Formula  Symmetry  Theory  Formation energy [eV/atom]
Cu2TiP2Cl2  Fmm2  PBE+D3(BJ)  -0.39
WMoGe2  P21  DFT-LDA  -0.04